r2SCAN meta-GGA predicts that Ti3O2S4 (C2/m) has a ρ_calc of 3.04 g/cc, an energy relative to competing phases of 40 meV/atom and a cohesive energy of 5.57 eV per atom. r2SCAN meta-GGA predicts that FeSc2H2 (I4/mmm, #139) has a ρ_calc of 3.94 g/cc, an energy relative to competing phases of 156 meV/atom, a cohesive energy of 3.82 eV per atom and a DOS(EF) of 0.73 per eV per atom. r2SCAN+rVV10 gives lead cyanamide (Pnma, #62) an electron DOS mass of 0.89 mₑ, a m*e along the lightest axis of 0.45 mₑ, a heaviest principal electron mass of 0.65 mₑ, an energy separation to the next conduction band at the CBM of 0.00 eV, a hole DOS mass of 4.48 mₑ and a hole effective mass in the lightest direction of 0.44 mₑ. DFT (PBEsol) predicts that Cu4RbPoS2 (P4/mmm, #123) has a room-temperature resistivity of 43.4 micro-ohm cm. r2SCAN meta-GGA predicts that LuSI (Pmmn, #59) has a m*e along the lightest axis of 0.69 mₑ, a heaviest principal electron mass of 3.43 mₑ, an electron DOS mass of 1.87 mₑ, an energy separation to the next conduction band at the CBM of 0.43 eV, a minimum energy separation to the next conduction band for states near the CBM of 0.00 eV and a hole effective mass in the lightest direction of 0.27 mₑ. DFT (PBEsol) predicts that InPtMgSc (F-43m, #216) has a ρ_calc of 8.80 g/cc and a DOS(EF) of 0.16 per eV per atom. r2SCAN meta-GGA predicts that NpCa2LiO6 (P2_1/c, #14) has a net spin moment of 0.00 μB per atom. Boltzmann equation in r2SCAN gives Ca5Na2I12 (C2/m, #12) a r2SCAN BTE coherent share of κ_lat at room temperature of 15 %, an average lattice thermal conductivity at room temperature (r2SCAN) of 0.85 W m⁻¹ K⁻¹, a lattice thermal conductivity anisotropy ratio κ_max/κ_min at room temperature (BTE, r2SCAN) of 6.45, a lowest principal lattice thermal conductivity at room temperature from the phonon Boltzmann equation with r2SCAN force constants of 0.21 W m⁻¹ K⁻¹ and a mean ratio of phonon line width to phonon frequency at room temperature (DFT-BTE, r2SCAN) of 4.2 %.